Calculated properties

When the reaction CoCp(CO)2 → Co(C5H5)(CO)* + CO (neutral ligand's displacement) on α-cristobalite SiO$_2$(101) with single silanols (one OH per surface Si) at 4.9 per nm² (periodic surface cell, 1.63 nm²) is calculated with transition-state theory on r²SCAN+rVV10 (remark: not checked against measurements; the products lie above the transition state), the log10[k(300 °C)/s⁻¹], starting from the adsorbed state is -2.8 and the log10[k(400 °C)/s⁻¹], starting from the adsorbed state is -0.4.